Relaxed structures from a DFT study of Nb on Si's site at the C core of the 30° Shockley partial in SiC (F-43m)

They can include metastable forms and reference structures, such as a clean host or a free molecule. Learned potentials proposed many of the starting structures, and made any amorphous part.

The defect in the dipole's cell (C288NbSi287, net moment 1 μB), relaxed in r2SCAN:
576
Lattice="16.4965 -15.1155 0.7512 15.6266 15.1155 -0.6638 0 0 12.3218" pbc="T T T"
C 9.606 7.231 -0.27
Si 20.342 5.346 -0.167
C 20.322 7.225 -0.173
Si 11.404 7.854 -0.187
Si 22.092 7.858 -0.229
C 11.423 9.748 -0.167
C 16.858 2.197 -0.051
Si 13.282 2.823 -0.085
Si 18.621 2.831 -0.078
C 13.226 4.709 -0.139
C 18.574 4.714 -0.123
Si 15.006 5.337 -0.12
C 14.987 7.223 -0.131
Si 16.767 7.849 -0.129
C 16.77 9.734 -0.105
Si 13.219 10.37 -0.108
Si 18.546 10.358 -0.126
C 18.563 12.241 -0.076
Si 16.939 0.311 0.035
C 13.267 12.261 -0.039
Si 15.065 12.897 -0.022
C 9.98 -0.379 0.121
C 15.178 -0.321 0.057
Si 11.671 0.296 0.051
C 13.503 -2.838 0.171
Si 9.992 -2.263 0.233
Si 20.633 -2.185 0.18
C 22.516 -5.323 0.314
C 24.321 -2.757 0.333
Si 8.253 -4.817 0.367
Si 24.313 -4.677 0.387
C 8.273 -2.996 0.364
C 6.463 -5.393 0.451
Si 4.698 -2.246 0.538
C 4.714 -0.356 0.632
Si 26.149 -2.172 0.652
Si 3.031 0.316 0.726
C 31.68 -0.322 0.838
Si 29.926 0.317 0.892
C 3.189 2.211 0.878
Si 4.992 2.825 0.92
C 26.303 -0.285 0.953
C 5.086 4.722 1.041
Si 26.523 2.894 1.134
C 26.545 4.765 1.167
Si 6.895 5.348 1.176
Si 8.706 7.88 1.242
C 7.356 -0.5 1.262
C 8.823 2.125 1.27
C 24.751 2.348 1.256
C 10.529 4.707 1.331
Si 22.995 5.387 1.285
C 22.984 7.255 1.294
Si 10.579 2.817 1.39
Si 21.273 2.846 1.402
C 15.906 4.71 1.429
C 21.237 4.729 1.364
Si 12.319 5.336 1.384
Si 17.68 5.339 1.417
C 12.306 7.227 1.367
C 17.659 7.223 1.407
Si 19.433 7.849 1.378
Si 14.094 7.852 1.406
C 14.106 9.742 1.432
C 19.43 9.729 1.397
Si 15.892 10.368 1.446
C 23.088 -0.308 1.491
C 14.189 2.194 1.478
C 19.518 2.206 1.467
Si 15.957 2.825 1.477
C 15.932 12.259 1.506
Si 17.718 12.892 1.492
C 12.528 -0.328 1.628
C 17.847 -0.317 1.587
Si 9.007 0.246 1.579
Si 14.284 0.308 1.589
Si 19.602 0.321 1.553
Si 24.728 0.529 1.591
C 14.396 -12.903 1.688
Si 16.177 -12.272 1.663
C 16.227 -10.382 1.725
Si 18.013 -9.753 1.733
Si 16.22 -4.719 1.739
C 16.174 -2.834 1.692
Si 12.612 -2.213 1.712
Si 17.943 -2.202 1.686
Si 12.69 -9.738 1.777
C 12.691 -7.858 1.796
C 18.03 -7.862 1.761
Si 14.465 -7.232 1.764
Si 19.817 -7.234 1.796
C 14.447 -5.348 1.754
C 19.81 -5.343 1.78
Si 10.889 -4.739 1.818
Si 21.596 -4.706 1.829
C 10.858 -2.859 1.785
C 21.556 -2.818 1.765
Si 7.356 -2.306 1.844
Si 23.334 -2.156 1.786
C 23.405 -7.862 1.909
Si 9.136 -7.249 1.896
C 9.125 -5.381 1.909
C 25.219 -5.325 1.965
Si 5.575 -4.767 2.006
C 5.586 -2.895 2.033
Si 27.026 -4.724 2.112
Si 5.742 0.243 2.089
C 27.066 -2.831 2.187
Si 28.883 -2.215 2.261
C 2.185 -0.327 2.269
Si 0.437 0.314 2.321
C 29.029 -0.321 2.412
C 5.793 2.102 2.428
Si 27.296 0.324 2.502
C 27.377 2.225 2.644
Si 25.661 5.385 2.73
Si 23.891 2.948 2.824
C 7.807 4.799 2.756
C 23.877 4.8 2.814
Si 9.613 5.344 2.836
C 9.617 7.248 2.812
C 22.164 2.226 2.941
Nb 7.734 2.681 2.926
C 13.225 4.707 2.942
Si 20.344 5.349 2.913
C 14.989 7.224 2.949
C 20.324 7.23 2.907
Si 11.409 7.864 2.895
Si 22.095 7.866 2.85
C 11.424 9.758 2.914
Si 22.224 0.334 3.042
C 11.498 2.183 2.977
C 16.861 2.198 3.028
Si 13.278 2.819 2.997
Si 18.622 2.832 3.002
C 18.576 4.716 2.956
Si 15.006 5.336 2.961
Si 16.77 7.851 2.952
C 16.777 9.739 2.975
Si 13.218 10.375 2.974
Si 18.558 10.364 2.955
C 13.26 12.266 3.045
C 18.598 12.255 3.004
C 15.194 -0.321 3.134
C 20.487 -0.308 3.121
Si 11.591 0.299 3.143
Si 16.948 0.312 3.114
Si 15.057 12.898 3.062
C 17.048 -12.905 3.194
Si 13.526 -12.266 3.249
Si 18.839 -12.275 3.196
Si 15.273 -2.206 3.22
C 9.798 -0.355 3.232
C 13.566 -10.377 3.3
C 18.899 -10.383 3.274
Si 20.694 -9.756 3.325
Si 15.344 -9.749 3.276
C 15.354 -7.861 3.3
Si 11.803 -7.238 3.349
Si 17.134 -7.233 3.299
C 11.787 -5.361 3.343
C 17.12 -5.346 3.288
Si 13.553 -4.725 3.295
Si 18.901 -4.717 3.304
C 13.513 -2.842 3.25
C 18.854 -2.83 3.251
Si 9.948 -2.229 3.32
Si 20.629 -2.191 3.266
C 10.032 -7.867 3.409
C 20.718 -7.86 3.35
Si 22.512 -7.227 3.431
C 22.519 -5.32 3.398
C 24.331 -2.746 3.411
C 6.456 -5.376 3.532
Si 8.218 -4.739 3.453
Si 24.317 -4.673 3.467
C 8.18 -2.821 3.454
Si 4.765 -2.253 3.623
Si 26.179 -2.184 3.73
C 4.938 -0.364 3.712
Si 3.139 0.298 3.802
C 31.653 -0.322 3.926
C 26.42 -0.316 4.045
Si 29.905 0.318 3.984
Si 24.774 0.528 3.956
C 3.232 2.197 3.983
Si 5.027 2.819 4.033
C 5.094 4.717 4.12
Si 26.536 2.902 4.22
C 26.55 4.77 4.249
C 24.781 2.342 4.341
Si 6.897 5.352 4.268
Si 8.707 7.882 4.324
C 10.525 4.693 4.413
C 21.235 4.73 4.445
Si 22.993 5.39 4.372
C 12.306 7.225 4.447
C 22.983 7.256 4.374
C 19.514 2.207 4.547
Si 10.616 2.791 4.512
Si 21.269 2.847 4.485
C 15.908 4.711 4.509
Si 12.317 5.333 4.465
Si 17.681 5.339 4.497
C 17.659 7.223 4.488
Si 19.433 7.848 4.459
Si 14.095 7.851 4.486
C 14.107 9.742 4.51
C 19.429 9.727 4.481
Si 15.894 10.369 4.525
C 23.197 -0.271 4.597
Si 19.59 0.322 4.643
C 8.897 2.053 4.578
C 14.192 2.195 4.559
Si 15.96 2.826 4.557
C 15.935 12.259 4.581
Si 17.721 12.894 4.565
Si 16.174 -12.27 4.747
C 12.538 -0.33 4.678
C 17.839 -0.317 4.672
Si 14.289 0.308 4.652
C 14.39 -12.902 4.77
C 16.226 -10.38 4.807
Si 18.012 -9.75 4.816
C 18.03 -7.859 4.842
Si 14.465 -7.231 4.846
C 14.447 -5.347 4.837
Si 16.22 -4.719 4.821
C 10.859 -2.865 4.843
C 16.172 -2.834 4.774
C 21.573 -2.804 4.845
Si 12.612 -2.216 4.779
Si 17.94 -2.202 4.769
Si 12.693 -9.735 4.858
C 12.692 -7.856 4.879
Si 19.819 -7.231 4.878
C 19.814 -5.338 4.861
Si 10.891 -4.743 4.885
Si 21.603 -4.698 4.911
Si 23.363 -2.138 4.874
Si 8.973 0.219 4.88
C 23.406 -7.856 5.011
Si 9.136 -7.252 4.957
C 9.126 -5.386 4.955
C 25.218 -5.323 5.047
Si 5.575 -4.772 5.1
C 5.58 -2.906 5.149
Si 7.342 -2.304 5.107
Si 27.024 -4.723 5.198
C 27.061 -2.832 5.281
Si 28.877 -2.209 5.35
C 2.198 -0.325 5.316
Si 0.446 0.315 5.379
Si 5.735 0.284 5.351
C 29.005 -0.315 5.516
Si 27.249 0.337 5.603
C 5.978 2.177 5.563
C 7.353 -0.498 5.691
C 27.376 2.23 5.73
C 7.814 4.67 5.846
Si 25.656 5.387 5.81
Si 7.832 2.752 5.916
Si 23.896 2.907 5.893
C 23.88 4.778 5.889
Si 9.611 5.324 5.923
C 9.609 7.231 5.889
Si 22.093 7.858 5.932
C 22.161 2.227 6.016
C 13.23 4.711 6.024
C 18.575 4.715 6.038
Si 15.009 5.339 6.042
Si 20.342 5.347 5.994
C 14.99 7.225 6.03
C 20.323 7.225 5.988
Si 11.405 7.855 5.973
Si 16.769 7.851 6.033
C 11.424 9.749 5.993
Si 18.55 10.362 6.036
Si 22.258 0.345 6.104
C 11.542 2.182 6.08
C 16.859 2.198 6.111
Si 13.298 2.825 6.088
Si 18.621 2.831 6.084
C 16.773 9.737 6.056
Si 13.22 10.371 6.053
C 18.571 12.247 6.086
C 13.268 12.262 6.122
Si 15.066 12.897 6.14
C 15.179 -0.32 6.218
C 20.503 -0.301 6.184
Si 11.686 0.293 6.223
Si 16.939 0.312 6.196
C 17.054 -12.904 6.271
Si 13.525 -12.266 6.333
Si 18.846 -12.273 6.282
C 13.503 -2.838 6.332
C 18.857 -2.828 6.329
Si 15.267 -2.205 6.301
Si 20.632 -2.184 6.342
C 10.001 -0.394 6.317
C 13.566 -10.377 6.382
C 18.902 -10.382 6.352
Si 20.698 -9.76 6.408
Si 15.344 -9.749 6.358
C 15.355 -7.861 6.38
C 20.718 -7.862 6.433
Si 11.798 -7.234 6.43
Si 17.135 -7.233 6.379
C 11.778 -5.355 6.425
C 17.122 -5.345 6.368
Si 13.548 -4.722 6.377
Si 18.902 -4.715 6.384
Si 10 -2.271 6.407
C 10.024 -7.855 6.49
Si 22.509 -7.225 6.517
C 22.515 -5.32 6.484
Si 8.255 -4.821 6.529
C 8.278 -3.001 6.527
C 24.321 -2.756 6.496
C 6.464 -5.394 6.614
Si 24.313 -4.676 6.55
Si 4.709 -2.235 6.704
Si 26.149 -2.172 6.813
C 4.742 -0.334 6.807
Si 3.051 0.318 6.894
C 31.681 -0.322 7
C 26.302 -0.284 7.114
Si 29.926 0.317 7.054
C 3.241 2.212 7.059
Si 5.065 2.826 7.114
C 5.099 4.717 7.207
Si 26.521 2.894 7.295
C 26.544 4.765 7.328
Si 6.906 5.322 7.347
C 7.374 -0.506 7.427
C 24.75 2.348 7.416
Si 22.995 5.387 7.447
Si 8.708 7.874 7.403
C 8.8 2.14 7.517
C 10.529 4.7 7.494
C 21.237 4.729 7.526
Si 12.318 5.334 7.546
C 12.305 7.225 7.528
C 22.984 7.254 7.455
Si 19.434 7.85 7.539
C 14.197 2.194 7.649
C 19.518 2.206 7.628
Si 10.582 2.807 7.563
Si 15.962 2.826 7.643
Si 21.273 2.846 7.562
C 15.908 4.711 7.591
Si 17.681 5.34 7.579
C 17.659 7.224 7.568
Si 14.094 7.852 7.567
C 14.106 9.742 7.593
C 19.432 9.73 7.558
Si 15.892 10.369 7.607
C 17.847 -0.317 7.748
C 23.087 -0.307 7.652
Si 19.602 0.322 7.714
C 15.933 12.259 7.667
Si 17.72 12.894 7.653
C 14.397 -12.903 7.85
Si 16.179 -12.271 7.827
Si 17.943 -2.201 7.847
C 12.538 -0.33 7.797
Si 9.01 0.258 7.755
Si 14.29 0.308 7.755
Si 24.727 0.53 7.752
C 16.228 -10.381 7.887
Si 18.013 -9.752 7.897
Si 12.689 -9.738 7.937
C 18.029 -7.861 7.923
Si 14.464 -7.232 7.924
C 14.447 -5.348 7.915
C 19.809 -5.342 7.942
Si 16.22 -4.718 7.9
C 16.174 -2.834 7.852
C 21.555 -2.817 7.927
Si 12.615 -2.215 7.877
Si 23.333 -2.156 7.947
C 12.691 -7.858 7.957
Si 19.816 -7.234 7.959
Si 10.892 -4.743 7.983
Si 21.595 -4.704 7.993
C 10.863 -2.865 7.955
Si 7.361 -2.308 8.006
C 23.414 -7.882 8.08
Si 9.136 -7.25 8.057
C 9.127 -5.383 8.072
C 25.219 -5.329 8.126
Si 5.577 -4.765 8.168
C 5.591 -2.893 8.195
Si 27.025 -4.726 8.273
C 27.065 -2.833 8.348
Si 5.799 0.273 8.267
Si 28.882 -2.216 8.421
C 2.19 -0.325 8.428
Si 0.441 0.315 8.48
C 29.027 -0.322 8.572
C 5.989 2.155 8.648
Si 27.295 0.324 8.662
C 27.375 2.225 8.804
C 7.812 4.665 8.927
Si 25.661 5.384 8.891
Si 7.817 2.745 8.957
Si 23.891 2.948 8.985
C 23.877 4.8 8.975
Si 9.608 5.32 9.005
C 9.608 7.228 8.971
Si 22.096 7.866 9.011
C 11.49 2.18 9.144
C 22.164 2.226 9.103
C 13.222 4.706 9.104
C 18.577 4.716 9.118
Si 15.005 5.335 9.123
Si 20.345 5.349 9.074
C 14.988 7.223 9.11
C 20.325 7.23 9.068
Si 11.403 7.854 9.054
Si 16.77 7.851 9.113
C 16.777 9.74 9.136
C 11.42 9.751 9.074
Si 13.215 10.371 9.135
Si 18.558 10.366 9.116
Si 22.224 0.334 9.203
C 16.864 2.198 9.192
Si 13.274 2.818 9.162
Si 18.624 2.833 9.164
C 13.258 12.263 9.205
C 18.6 12.258 9.164
Si 15.055 12.896 9.221
C 15.198 -0.322 9.298
C 20.486 -0.306 9.282
Si 11.592 0.299 9.308
Si 16.95 0.312 9.276
C 17.057 -12.904 9.352
Si 13.523 -12.266 9.408
Si 18.854 -12.273 9.359
C 18.903 -10.382 9.434
Si 15.343 -9.748 9.436
C 17.119 -5.345 9.448
C 13.516 -2.844 9.413
C 18.854 -2.829 9.412
Si 15.276 -2.207 9.382
Si 20.628 -2.189 9.427
C 9.796 -0.348 9.395
C 13.564 -10.376 9.461
Si 20.699 -9.759 9.49
C 15.353 -7.86 9.46
C 20.718 -7.862 9.511
Si 11.804 -7.239 9.511
Si 17.133 -7.232 9.459
C 11.789 -5.364 9.505
Si 13.554 -4.726 9.457
Si 18.9 -4.716 9.465
Si 9.948 -2.226 9.484
C 10.033 -7.868 9.57
Si 22.514 -7.235 9.591
C 22.52 -5.325 9.559
Si 8.219 -4.738 9.615
Si 24.317 -4.676 9.628
C 8.182 -2.821 9.617
C 24.33 -2.748 9.572
C 6.457 -5.376 9.693
Si 4.767 -2.244 9.78
Si 26.178 -2.185 9.891
C 4.945 -0.35 9.866
Si 3.142 0.303 9.957
C 31.651 -0.323 10.082
Si 29.903 0.317 10.143
Si 24.774 0.528 10.117
C 3.252 2.199 10.133
C 26.419 -0.318 10.206
Si 5.064 2.812 10.188
C 5.099 4.712 10.281
Si 26.536 2.901 10.381
C 26.55 4.77 10.41
Si 6.901 5.324 10.423
C 24.781 2.342 10.502
Si 22.993 5.391 10.533
C 22.983 7.256 10.535
Si 8.706 7.874 10.483
C 8.746 2.125 10.587
Si 10.553 2.794 10.645
Si 21.27 2.848 10.646
C 10.517 4.691 10.577
C 21.235 4.73 10.606
Si 12.312 5.328 10.627
C 12.302 7.221 10.608
C 17.658 7.222 10.648
Si 14.091 7.849 10.647
Si 19.432 7.848 10.62
C 19.428 9.727 10.642
C 14.191 2.193 10.718
C 19.515 2.207 10.709
Si 15.959 2.825 10.718
C 15.907 4.71 10.67
Si 17.68 5.339 10.658
C 14.105 9.739 10.671
Si 15.891 10.367 10.685
C 15.932 12.257 10.74
Si 17.718 12.893 10.723
C 12.537 -0.332 10.838
C 17.84 -0.317 10.834
C 23.197 -0.271 10.758
Si 14.288 0.307 10.813
Si 19.591 0.322 10.805
C 14.387 -12.902 10.927
Si 16.17 -12.269 10.901
C 16.174 -2.834 10.936
Si 12.613 -2.217 10.941
Si 17.941 -2.201 10.93
C 16.224 -10.379 10.965
Si 12.693 -9.736 11.019
Si 18.01 -9.747 10.974
C 12.693 -7.857 11.04
C 18.028 -7.857 11.001
Si 14.465 -7.231 11.007
Si 19.817 -7.23 11.036
C 14.447 -5.348 10.999
C 19.813 -5.337 11.02
Si 10.891 -4.744 11.046
Si 16.22 -4.719 10.983
C 10.86 -2.866 11.002
C 21.572 -2.804 11.005
Si 23.363 -2.138 11.034
Si 8.929 0.261 10.998
Si 9.136 -7.251 11.118
C 9.127 -5.385 11.117
Si 21.602 -4.698 11.069
C 23.412 -7.881 11.157
C 25.217 -5.329 11.207
Si 5.574 -4.772 11.259
C 5.577 -2.905 11.306
Si 7.336 -2.298 11.266
Si 27.023 -4.727 11.359
C 27.06 -2.834 11.442
Si 28.876 -2.21 11.51
C 2.191 -0.326 11.469
Si 0.441 0.315 11.534
Si 5.714 0.288 11.517
C 29.004 -0.316 11.676
C 5.941 2.177 11.744
C 7.336 -0.488 11.846
Si 27.249 0.336 11.763
C 27.376 2.229 11.89
Si 7.785 2.771 12.032
C 7.802 4.679 12.006
Si 25.656 5.387 11.971
Si 23.896 2.907 12.054
C 23.881 4.778 12.05
Si 9.603 5.324 12.087
C 11.512 2.182 12.215
C 22.161 2.227 12.178
C 20.504 -0.302 12.346
Si 22.258 0.345 12.265
C 17.044 -12.904 12.421
Si 18.832 -12.272 12.423
Si 13.524 -12.267 12.493
C 13.566 -10.378 12.543
C 18.898 -10.38 12.506
Si 15.344 -9.749 12.518
C 15.355 -7.862 12.541
Si 17.135 -7.233 12.54
C 17.122 -5.345 12.529
Si 13.548 -4.722 12.538
Si 18.902 -4.715 12.545
C 18.858 -2.828 12.49
Si 15.267 -2.206 12.462
Si 20.695 -9.758 12.563
C 20.716 -7.861 12.587
Si 11.799 -7.234 12.591
C 11.779 -5.355 12.585
C 10.024 -7.855 12.651
Si 22.51 -7.228 12.666
